PBEsol+D3(BJ) predicts that ordered Sn<sub>0.5</sub>Si<sub>0.5</sub>O<sub>2</sub> (space group Pmn2<sub>1</sub>, orthorhombic) has a calculated direct gap E<sub>g</sub>,dir of 2.002 eV.
r2SCAN meta-GGA predicts that skutterudite EuRu<sub>4</sub>P<sub>12</sub> (remark: doubtful) has an average DOS within approximately ±0.4 eV of the Fermi level of 0.294 states/eV per atom and a spin polarization ratio near the Fermi energy of 29.64 %.
DFT (PBE) predicts that ScNbO<sub>4</sub> (space group C2/c, monoclinic) has an enthalpy of formation of -3.04 eV/atom.
DFT (PBEsol) gives a (001)-oriented surface of Hf<sub>3</sub>C<sub>2</sub>N (space group I4/mmm, tetragonal) (slab thickness = 13.7 Å) a work function φ of 3.28 eV.
r2SCAN+D3(BJ) gives a sheet of BiSbSe3 (space group R3m) (1 layer) (remark: doubtful) an electron affinity of 4.90 eV.
PET-OMat-S (machine-learned potential) gives a (010)-oriented surface of ordered Sc<sub>0.5</sub>In<sub>0.5</sub>N (space group C2/m, monoclinic) (slab thickness = 6.5 Å) an E<sub>surf</sub> of 1.83 J/m^2.
PET-OMat-S (machine-learned potential) gives Fe<sub>2</sub>PtPd (space group Pmmm, orthorhombic) a volume per atom of 13.1 A^3/atom.
DFT-LDA gives Ta substituting for Zr (site 1 of 2) in ordered Hf<sub>0.25</sub>Zr<sub>0.75</sub>O<sub>2</sub> (space group Amm2, orthorhombic) (1 in every 6 substituted) a calculated widest gap in the density of states around E<sub>F</sub> of 3.793 eV and a calculated occupied-unoccupied gap of 0.000 eV.